Calculated properties

We ran DD-r2SCANH on a neutral P vacancy (next to 2 Ga and 2 In) in InGa3P2As2 [Pmm2] (32-atom cell) (remark: doubtful) and found that its total spin magnetic moment of the cell is 0.500 μB and its largest atomic spin magnetic moment is 0.071 μB.
We ran r2SCAN+rVV10 on iodine-site tellurium (site 2 of 5) in Y$_6$NiI$_{10}$ [P$\bar{1}$, #2] (5% Te-doped) and found that its total spin magnetic moment of the cell is 1 μB and its largest atomic spin magnetic moment is 0.070 μB.
When substitutional iron (6-fold site) in α-B [R$\bar{3}$m, #166] (substituted fraction x = 1/48) is calculated with GGA-PBEsol (remark: doubtful: the moment doesn't fit the electron count, so bands are partly filled on this k-mesh), the total spin magnetic moment of the cell is 0.790 μB and the largest atomic spin magnetic moment is 0.441 μB.
When Ca_Na in Fr2NaRhF6 [Fm-3m] (1/4 substitution) is calculated with r2SCAN+rVV10, the total spin magnetic moment of the cell is 1 μB and the largest atomic spin magnetic moment is 0.267 μB.
We ran r²SCAN on Si substituting for P in NaAlPO4F [C2/c] (1 in 4) and found that its total spin magnetic moment of the cell is 1 μB and its largest atomic spin magnetic moment is 0.278 μB.
We ran DFT-LDA on aluminum-site germanium in a sheet of MgAl$_2$Se$_4$ (substituted fraction x = 1/8) (remark: doubtful: the moment doesn't fit the electron count, so bands are partly filled on this k-mesh) and found that its total spin magnetic moment of the cell is 0.508 μB and its largest atomic spin magnetic moment is 0.101 μB.
When a neutral copper interstitial defect in CdZn$_5$S$_5$Se [R3, #146] (simulation box of 24 atoms) is calculated with AM05 (remark: doubtful), the total spin magnetic moment of the cell is 0.333 μB and the largest atomic spin magnetic moment is 0.092 μB.
When a neutral N vacancy (4-fold site) in Li4Ca3Si2N6 [C2/m] (30-atom cell) is calculated with GGA-PBEsol, the total spin magnetic moment of the cell is 1 μB and the largest atomic spin magnetic moment is 0.075 μB.
We ran BEEF-vdW on a neutral Ga vacancy (site 1 of 4) in Ga4TeS3 [P3m1] (32-atom cell) (remark: doubtful: the moment doesn't fit the electron count, so bands are partly filled on this k-mesh) and found that its total spin magnetic moment of the cell is 0.746 μB and its largest atomic spin magnetic moment is 0.048 μB.
We ran r2SCAN+D3(BJ) on silicon-site cadmium (site 3 of 3) in 6H-SiC [P6$_3$mc, #186] (substituted fraction x = 1/24) (remark: doubtful: the moment doesn't fit the electron count, so bands are partly filled on this k-mesh) and found that its total spin magnetic moment of the cell is 0.875 μB and its largest atomic spin magnetic moment is 0.161 μB.
When oxygen-site sulfur (site 1 of 3) in Cd$_2$Mn$_3$O$_8$ [C2/m, #12] (substituted fraction x = 1/16) is calculated with AK13 (remark: not the ground state), the total spin magnetic moment of the cell is 18 μB and the largest atomic spin magnetic moment is 3.058 μB.
We ran r²SCAN on nitrogen-site carbon (next to 1 Al and 3 Ga) in ordered Ga$_{0.75}$Al$_{0.25}$N [Pmm2, #25] (substituted fraction x = 1/16) and found that its total spin magnetic moment of the cell is 1 μB and its largest atomic spin magnetic moment is 0.410 μB.
When silicon-site manganese (site 5 of 6) in SnGe$_3$Si$_3$ [Cm, #8] (substituted fraction x = 1/18) is calculated with r²SCAN (remark: doubtful: the moment doesn't fit the electron count, so bands are partly filled on this k-mesh), the total spin magnetic moment of the cell is 3.444 μB and the largest atomic spin magnetic moment is 3.858 μB.
We ran DFT-LDA on chlorine-site selenium (6-fold site) in RbCl$_2$ [I4/mmm, #139] (substituted fraction x = 1/20) and found that its total spin magnetic moment of the cell is 1 μB and its largest atomic spin magnetic moment is 0.711 μB.
We ran HSE on the neutral nickel vacancy (next to 6 Fe and 6 Ni) in Fe$_3$PtNi$_4$ [R$\bar{3}$m, #166] (simulation box of 32 atoms) (remark: doubtful) and found that its total spin magnetic moment of the cell is 53.23 μB.
When the neutral selenium vacancy (site 1 of 2) in K$_2$Cu$_3$Se$_4$O$_{12}$ [P$\bar{1}$, #2] (simulation box of 42 atoms) is calculated with GGA-PBEsol, the total spin magnetic moment of the cell is 3.98 μB and the largest atomic spin magnetic moment is 0.608 μB.
We ran GGA-PBEsol on the neutral zinc vacancy in a sheet of ZnIn$_2$S$_4$ (simulation box of 28 atoms) (remark: doubtful: the moment doesn't fit the electron count, so bands are partly filled on this k-mesh) and found that its total spin magnetic moment of the cell is 1.778 μB and its largest atomic spin magnetic moment is 0.343 μB.
When a neutral chlorine self-interstitial in InSbCl$_6$ [P312, #149] (simulation box of 24 atoms) is calculated with r2SCAN+D3(BJ), the total spin magnetic moment of the cell is 1 μB and the largest atomic spin magnetic moment is 0.468 μB.
When antimony-site vanadium in SnSb$_2$Te$_4$ [R$\bar{3}$m, #166] (substituted fraction x = 1/8) is calculated with r²SCAN (remark: doubtful: the moment doesn't fit the electron count, so bands are partly filled on this k-mesh), the total spin magnetic moment of the cell is 2.104 μB and the largest atomic spin magnetic moment is 2.541 μB.
When Pt substituting for B in AgBC4N4 [P-43m] (1 in 4) is calculated with r²SCAN, the total spin magnetic moment of the cell is 1 μB and the largest atomic spin magnetic moment is 0.139 μB.
We ran BEEF-vdW on tungsten-site lithium in 2H-WSe$_2$ [P6$_3$/mmc, #194] (substituted fraction x = 1/18) (remark: doubtful: the moment doesn't fit the electron count, so bands are partly filled on this k-mesh) and found that its total spin magnetic moment of the cell is 2.001 μB and its largest atomic spin magnetic moment is 0.158 μB.
When the neutral titanium vacancy (site 2 of 2) in Ba$_3$Ti$_4$O$_9$ [R$\bar{3}$m, #166] (simulation box of 32 atoms) is calculated with HSE, the total spin magnetic moment of the cell is 4 μB and the largest atomic spin magnetic moment is 0.847 μB.
When the neutral magnesium vacancy in ordered Mg$_{0.5}$Zn$_{0.5}$O [P6$_3$mc, #186] (simulation box of 32 atoms) is calculated with SCAN, the total spin magnetic moment of the cell is 2 μB and the largest atomic spin magnetic moment is 0.473 μB.
When palladium-site platinum in Sr$_6$PdNi [P$\bar{3}$1c, #163] (substituted fraction x = 1/4) is calculated with r2SCAN+rVV10 (remark: doubtful), the total spin magnetic moment of the cell is 0.000 μB.